Calculations on the reaction CO* → C* + O* on Rh(100) with optB88-vdW//rev-vdW-DF2 (remark: the same calculation in rev-vdW-DF2 missed its lab check) yield a forward activation barrier from the adsorbed reactant of 2.13 eV and an ETS − E(gas-phase reactant) of 0.07 eV.

With optB88-vdW//rev-vdW-DF2, we obtain for the reaction Ru(EtCp)(dmpd)* → Ru(dmpd)* + (EtCp)* on Ru(10-15) precovered with 1.2 (EtCp) per nm² (1.69 nm² cell, dmpd: 2,4-dimethylpentadienyl) (remark: the same calculation in rev-vdW-DF2 missed its lab check on clean surfaces' barriers; the barrier may be far too high, as the path may not begin at the reactant's lowest pose; the saddle is mainly another motion than the bond's breaking) a forward activation barrier from the adsorbed reactant of 1.27 eV and an ETS − E(gas-phase reactant) of -2.60 eV.

With optB88-vdW//rev-vdW-DF2, we obtain for the decomposition of surface-bound MoOF4 to surface-bound MoOF3 and F on Mo(110) with 10.7 coadsorbed CO per nm² (1.12 nm² cell) (remark: the same calculation in rev-vdW-DF2 missed its lab check on clean surfaces' barriers; a ligand has nearly left the adsorbed molecule) a forward activation barrier from the adsorbed reactant of 0.39 eV.